BaNi2Ge (Pnma) by r2SCAN meta-GGA → formation energy -0.23 eV per atom
KCdSb (P4/nmm) by r2SCAN meta-GGA → formation energy -0.53 eV per atom
Y2CBr2 (P-3m1) by optB86b-vdW → formation energy -1.41 eV per atom
ReAlSi (C2/m) by r2SCAN meta-GGA → formation energy -0.46 eV per atom
Ba2PbTeO6 (R-3) by r2SCAN meta-GGA → formation energy -2.11 eV per atom
MgGaBi3Te (P-3m1) by rev-vdW-DF2 → formation energy -0.19 eV per atom
Li3MnCuAs2 (Pnma) by r2SCAN meta-GGA → formation energy -0.61 eV per atom
Ca2SnS3 (P2_1/c) by HSE06 hybrid DFT → formation energy -1.66 eV per atom
BeB2S4 (P4_2/m) by r2SCAN meta-GGA → formation energy -0.56 eV per atom
Ba2ZnH2 (I4/mmm) by r2SCAN+rVV10 → formation energy -0.38 eV per atom
Li4IrGe (Immm) by r2SCAN meta-GGA → formation energy -0.35 eV per atom
LiSmSe2 (P3m1) by r2SCAN+rVV10 → formation energy -1.91 eV per atom
RbBiSe2 (R-3m) by r2SCAN+rVV10 → formation energy -0.92 eV per atom
SnWO3F2 (P1) by r2SCAN meta-GGA → formation energy -2.31 eV per atom
antifluorite Li2Te (Fm-3m) by r2SCAN meta-GGA → formation energy -1.20 eV per atom [lab value: formation enthalpy = -355.64 kJ/mol (298.15 K)]
Th6Si5Te3 (R-3m) by r2SCAN meta-GGA → formation energy -1.03 eV per atom
Li4Y3Ge4 (Immm) by r2SCAN meta-GGA → formation energy -0.75 eV per atom
CaGaTeBr3 (P3m1) by r2SCAN+D3 → formation energy -1.48 eV per atom
Ba2SmTaO6 (R-3) by r2SCAN meta-GGA → formation energy -3.42 eV per atom
Hg2CdBrF5 (P3m1) by r2SCAN+D4 → formation energy -1.69 eV per atom
KLiBe2F6 (I4) by r2SCAN+rVV10 → formation energy -3.38 eV per atom
Li2NiCrO4 (Cmmm) by r2SCAN+U → formation energy -1.89 eV per atom
PrScCl6 (P-6) by r2SCAN+rVV10 → formation energy -2.51 eV per atom
NaLiTl (P-3m1) by r2SCAN meta-GGA → formation energy -0.16 eV per atom